Computed values

[PBEsol on HSE06 geometries] HfO2 (Pca21), Ta on Hf's site, charge 0, spin 1/2, about C1 symmetry, nucleus: Hf with 7 O at 2.04 to 2.26 Å, 3.38 Å from the atom with the most spin (remark: hardly checked against measurements for such a metal; the electron may be partly the host's own; the isotropic part lacks core polarization): isotropic hyperfine coupling constant of ¹⁷⁷Hf = 13.0 MHz, ¹⁷⁷Hf anisotropic hyperfine parameter b (A∥ = a + 2b) = -0.52 MHz
[rev-vdW-DF2] the reaction Ir(acac)2* → Ir(acac)* + acac* on Ir(100), acac: acetylacetonate (remark: this method missed its lab check; the barrier may be far too high, as the path may not begin at the reactant's lowest pose): intrinsic activation energy of the surface step, from the adsorbed reactant = 0.77 eV
[LDA] Ti-alloyed polar Pca2₁ Hf0.25Zr0.75O2 with Ti on 6.25% of cation sites, zero stress, one Zr23Hf7Ti2O64 special quasirandom structure (SQS) (remark: not checked against measurements): theoretical band gap (counting any defect levels) = 3.04 eV
[r2SCAN+rVV10] β-Ga2O3(010), hydroxylated, terminal OH 5.8 nm⁻², bridging OH 5.8 nm⁻², reaction O-H* + InCl3 → O-InCl2* + HCl (first ligand exchange), periodic surface cell, 1.37 nm² (remark: not checked against measurements; a more strongly bound state lies off this path): adsorption energy before reaction (negative if bound) = -2.37 eV
[LAK with a full core hole on r2SCAN geometries] amorphous mixed oxide of indium, gallium and zinc in the atomic proportions 2:1:3, O atom (neighbours Zn at 1.86 Å (which has 4 O), Zn at 1.90 Å (4 O), In at 2.09 Å (5 O)), non-defective cell, melt-quench realization 3, spectrum broadened by 1 eV, photon energies calibrated using the experimental ZnO peak (remark: such values missed their lab check; a learned potential made the glass): oxygen K-edge photoabsorption onset (defined by σ reaching 0.25 Mb) = 531.60 eV, centre of gravity of the oxygen K-edge X-ray absorption spectrum over 528–548 eV = 538.34 eV, O K-edge XANES peak energy (peak 1 of 3) = 534.6 eV, position of the 2nd of 3 oxygen K-edge absorption peaks = 537.9 eV, O K-edge XAS peak energy E_peak (3rd of 3) = 544.1 eV
[rev-vdW-DF2] reaction Co(tmeda)Cl2* → Co(tmeda)Cl* + Cl* on Si-terminated CoSi2(111) precovered with 5.4 CH3 per nm², 1.49 nm² cell, tmeda: tetramethylethylenediamine (remark: the surface itself rearranges; the barrier may be too low, as DFT didn't follow the whole path): breaking Co-Cl bond distance at the TS = 3.59 Å, magnitude of the imaginary vibrational wavenumber at the saddle point, slab kept rigid = 28 cm⁻¹, Q_ads^TS (Bader, net) = -1.05 e, E_ZPE(TS) − E_ZPE(IS) = 0.01 eV
[LDA on r2SCAN+rVV10 geometries] substrate-free Hf0.5Zr0.5O2 film with a thickness of 6 cation layers, cut parallel to the (100) plane of the polar Pca21 crystal, polar axis c, Hf and Zr in alternate planes, 1×2 cell, bare, doped with 1 N for O and 1 F for O per 51 Å² cell, dopants in the outermost cation layer at the face with the lower vacuum level before doping (remark: the same calculation in r2SCAN+rVV10 missed its lab check; the doped film is only metastable; the doped film is only metastable with the dopants in the middle): segregation energy (mid-slab reference, negative values favourable) = -0.874 eV per N
[HSE06] alpha-aluminum oxide, Zn_{Al}–Cl_{O} complex, charge +1, spin 1/2, about C1 symmetry, nucleus: Zn with 3 O at 1.84 to 1.90 Å and 1 Cl at 2.41 Å, part of the defect, 2.77 Å from the atom with the most spin: C_Q(⁶⁷Zn) = 53.7 MHz, η_Q = 0.25, integrated spin magnetization in the atom's Voronoi volume = 0.003 electrons, integrated s spin density inside the atomic PAW sphere = -0.001 electrons, local p-channel spin population (PAW-sphere projection) = -0.001 electrons, integrated d spin density inside the atomic PAW sphere = 0.005 electrons
[PBEsol on HSE06 geometries] baddeleyite (zirconium dioxide), Ni_{Zr} center, charge +1, spin 1/2, about C1 symmetry, nucleus: Zr with 7 O at 2.04 to 2.42 Å, 2.42 Å from the atom with the most spin (remark: hardly checked against measurements for such a metal; a lower, rearranged state exists; the isotropic part is numerically unsure by about 3 MHz; the isotropic part lacks core polarization): isotropic ⁹¹Zr HFCC = 5.84 MHz
[r2SCAN+rVV10 on rev-vdW-DF2 geometries] bare Ru(0001) substrate, ordered monolayer of the thiol C6HF5S (R-SH → RS* + ½ H2, R = pentafluorophenyl), Γ = 2.65 molecules nm⁻², 1/cell (remark: not checked against measurements; a ring has leant over, and binds through its carbons): reaction energy per molecule relative to the uncoated surface and gas-phase molecules (negative = favorable) = -3.08 eV
[rev-vdW-DF2] SiH3 adsorbed on a silicon-terminated NiSi2(111) slab precovered with 7.8 chlorine atoms per nm², cell cross-section 1.15 nm^2 (remark: the surface itself rearranges; the layer rearranges into a higher form than its reference, and a lower one may exist): q_Bader(ads) = 0.29 e, adsorption-induced work function change = -0.28 eV, highest harmonic vibrational frequency of the adsorbate = 2216 cm⁻¹
[PBE0-D3(BJ) on r2SCAN+rVV10 geometries] CaMgSi2O6 glass, reaction Ca-O + NH3 → Ca-NH2 + H-O of one molecule with one Ca-O bond, calcium–oxygen bond of 2.44 Å taken as representative, attacked calcium with 5 O neighbours, leaving oxygen bonded to 1 Si, 1 Mg and 2 Ca at 90°, 95° and 123° to the bond (remark: the same calculation in r2SCAN+rVV10 missed its lab check on reaction energies; a learned potential made the glass; other bonds change too; the search is unsure in glasses with a metal): energy change on reaction, starting from the free gas and the gas-free glass (negative when favoured) = 1.60 eV
[rev-vdW-DF2] Ni(EtCp)2 adsorbed on Al-terminated NiAl(100): nearest surface Al distance from adsorbate C = 2.05 Å, maximum C-C bond length within the adsorbate = 1.55 Å, longest Ni-C bond length in the adsorbate = 2.16 Å
[G0W0@ωB97X-D3(BJ)//ωB97X-D3(BJ)] gaseous V(NH2)4, name: tetraamidovanadium (remark: not checked against measurements): binding energy of occupied level 7, counted from the highest, with levels of like energy grouped = 13.3 eV, binding energy of occupied level 8, counted from the highest, with levels of like energy grouped = 15.5 eV, binding energy of occupied level 9, counted from the highest, with levels of like energy grouped = 15.9 eV, binding energy of occupied level 10, counted from the highest, with levels of like energy grouped = 16.2 eV, binding energy of occupied level 11, counted from the highest, with levels of like energy grouped = 25.5 eV
[all-electron r2SCAN ΔSCF on r2SCAN+rVV10 geometries] gaseous silanol (SiH3(OH)), Si atom (bonded to 3 H and O), isolated gas-phase molecule: Si 2p3/2 CLS relative to Si coordinated to 4 H in an isolated SiH4 molecule = 0.45 eV
[r²SCAN] cubic lanthana, Pt_{La} center, substitutional on Wyckoff letter d (multiplicity 24), surrounded by 6 oxygen atoms averaging 2.45 Å away: d_NN(Pt–O) at q = +1 = 2.11 Å, Pt displacement from the ideal lattice site, charge state +1 = 0.12 Å, d_NN(Pt–O) at q = 0 = 1.99 Å, Pt displacement from the ideal lattice site, charge state 0 = 0.87 Å, d_NN(Pt–O) at q = -1 = 2.08 Å, Pt displacement from the ideal lattice site, charge state -1 = 1.07 Å
[RPBE//rev-vdW-DF2] reaction MoO2(acac)2* → MoO(acac)2* + O* on Mo(321), acac: acetylacetonate (remark: the barrier may be far too high, as the path may not begin at the reactant's lowest pose): intrinsic activation energy of the surface step, from the adsorbed reactant = 0.52 eV, E_TS relative to the gas-phase reactant = -3.02 eV
[HSE06 (partly with r2SCAN force constants) + T-matrix and Boltzmann transport] rutile stannic oxide (No. 136), P_{O} center, charge state +3, off-site P (interstitial–vacancy-like), free-carrier scattering neglected, directionally averaged (remark: the same calculation in r2SCAN missed its lab check on dopants that give free carriers; the defect's scattering is probably a little low): defect concentration at which κ_latt(300 K) is 10% below its defect-free value = 5.2e+18 cm^-3, defect concentration at which κ_latt(300 K) is 50% below its defect-free value = 7.2e+19 cm^-3
[r2SCAN+rVV10] (NH2 + H)/Si(100)-(2×1) with one pair on every dimer and all pairs oriented alike along the row, band of the Si-N stretch of NH bonded to Hf and Si (one mode per cell) at the reacting site after the step N-H* + Hf(NEtMe)4 → N-Hf(NEtMe)3* + HNEtMe, supercell cross-section 1.2 nm² (remark: the product may have lower forms): mean bond length ⟨r⟩ of the stretching bonds = 1.721 Å, Cartesian interatomic force constant along the bond = 20.3 eV/Å², band composition (share of the assigned motion) = 72 %
[HSE06 (partly with r2SCAN force constants) + T-matrix and Boltzmann transport] 3C-silicon carbide (No. 216), Co_{C} center, 1×10²⁰ defects per cm³, +2 charge state, spin 1/2, Co relaxed to an interstitial-like position next to its vacated site, excluding scattering by free carriers (remark: the same calculation in r2SCAN missed its lab check on dopants that give free carriers; the defect's scattering is probably a little low; leaves out scattering by the defect's spin or reorientation; from a small supercell, whose images affect the defect strongly; rough, as a distortion around the defect is nearly unstable): mean inverse phonon lifetime at 2 THz from defect-induced force-constant changes alone = 2.0 ns⁻¹, mean inverse phonon lifetime at 3 THz from defect-induced force-constant changes alone = 26 ns⁻¹, mean inverse phonon lifetime at 4 THz from defect-induced force-constant changes alone = 420 ns⁻¹, mean inverse phonon lifetime at 6 THz from defect-induced force-constant changes alone = 120 ns⁻¹, mean inverse phonon lifetime at 8 THz from defect-induced force-constant changes alone = 150 ns⁻¹, mean inverse phonon lifetime at 12 THz from defect-induced force-constant changes alone = 130 ns⁻¹
[HSE06 on r2SCAN+rVV10 geometries] polar orthorhombic Hf0.5Zr0.5O2 (space group 29) with cation-site Lu at 6.25% and compensating O vacancies on 1.56% of the O sublattice, coherent with the (001) plane of the polar phase at 0% biaxial strain, in its own most stable orientation, one SQS supercell (Hf15Zr15Lu2O63) (remark: not checked against measurements): theoretical band gap (counting any defect levels) = 4.93 eV
[r²SCAN] titanium mononitride, titanium-vacancy-assisted migration of titanium-site vanadium, path: the lowest for long-range travel (remark: a rival form or path lies close; not checked against measurements): activation volume for migration (positive when the barrier increases with pressure) = 6.2 Å^3, lowest slope of migration energy vs. tensile biaxial strain in the (001) plane among hop orientations = -275 meV/%, rate of change of the diffusion barrier with equibiaxial tensile strain in the (001) plane, highest value over orientations = -131 meV/%, (∂E_m/∂ε)_min over orientations, uniaxial stress along [100], tension positive = -113 meV/%, max. dE_m/dε over orientations (uniaxial stress ∥ [100], tensile ε > 0) = 6 meV/%
[RPBE//r2SCAN+rVV10] CaF2 (111) surface, reaction Ca(OCH3)* + F* + Si(CH3)3(OCH3)(g) → Ca(OCH3)2* + SiF(CH3)3(g) at a top Ca atom (originally bonded to 7 F), 1.52 nm^2 surface supercell (remark: not checked against measurements): reaction energy ΔE for taking up the ligand = 0.31 eV
[PBEsol on r2SCAN+rVV10 geometries] slab model of the tetragonal Hf0.5Zr0.5O2 (101) surface (P42/nmc, free-standing, 6 cation layers), indexed on a 3.6 × 3.6 × 5.2 Å cell, Hf and Zr in alternate planes, with 2 H2O taken up on each face, doped with 1 Ti for Hf per 45 Å² cell, dopants in the second cation layer at the face with the higher vacuum level before doping (remark: the same calculation in r2SCAN+rVV10 missed its lab check; the doped film is only metastable with the dopants in the middle): E_seg (vs. middle of the film, negative = favorable) = -0.144 eV per Ti